{"compound": "(001)-oriented polar orthorhombic Hf0.5Zr0.5O2 (space group Pca2_1) between short-circuited oxygen-terminated RuO2(100) electrodes", "system": "8 cation planes thick, ordered alloy, rutile RuO2 strained to fit the film, abrupt single-domain model, polarization counted from cubic fluorite, with 1/2 H added for each outermost cation at its top interface, polarized away from the top interface", "method": "r2SCAN+rVV10", "remark": "the same calculation in HSE06 missed its lab check; sensitive to spin", "electron barrier (interface that the polarization points away from) [eV]": 3.12, "electron barrier (interface that the polarization points toward) [eV]": 2.00, "hole barrier (interface that the polarization points away from) [eV]": 1.46, "hole barrier (interface that the polarization points toward) [eV]": 2.59}
{"compound": "a shorted capacitor of wurtzite Al0.67Sc0.33N (0001) between Mo(110) electrodes", "system": "8 cation planes thick, ordered alloy with zigzag chains of the rarer cation, bcc Mo strained to fit the film, abrupt single-domain model, with 1/3 N removed and 1/3 O added for each outermost cation at its top interface, polarized away from the top interface", "method": "PBEsol with a finer k-mesh on r2SCAN+rVV10 geometries", "remark": "the same calculation in HSE06 missed its lab check", "electron barrier (interface that the polarization points away from) [eV]": 0.83, "electron barrier (interface that the polarization points toward) [eV]": 1.17, "hole barrier (interface that the polarization points away from) [eV]": 2.05, "hole barrier (interface that the polarization points toward) [eV]": 1.71}
{"compound": "MFM capacitor at V = 0 (film: Pca21 Hf0.5Zr0.5O2 (001), both electrodes: W (110))", "system": "8 cation planes thick, ordered alloy, bcc W strained to fit the film, abrupt single-domain model, polarization counted from cubic fluorite, with Ta in place of the metal of the electrode's first plane at its top interface, polarized toward the top interface", "method": "PBEsol on r2SCAN+rVV10 geometries", "remark": "the same calculation in HSE06 missed its lab check", "electron barrier (interface that the polarization points away from) [eV]": 1.25, "electron barrier (interface that the polarization points toward) [eV]": 1.20, "hole barrier (interface that the polarization points away from) [eV]": 2.79, "hole barrier (interface that the polarization points toward) [eV]": 2.84}
{"compound": "MFM capacitor at V = 0 (film: Pca21 HfO2 (111), both electrodes: Ru (0001))", "system": "6 cation planes thick, hcp Ru strained to fit the film, abrupt single-domain model, polarization counted from cubic fluorite, with 1 O removed for each outermost cation at its top interface, polarized away from the top interface", "method": "TASK on r2SCAN+rVV10 geometries", "remark": "the same calculation in HSE06 missed its lab check", "electron barrier (interface that the polarization points away from) [eV]": 2.30, "electron barrier (interface that the polarization points toward) [eV]": 2.81, "hole barrier (interface that the polarization points away from) [eV]": 3.53, "hole barrier (interface that the polarization points toward) [eV]": 3.02}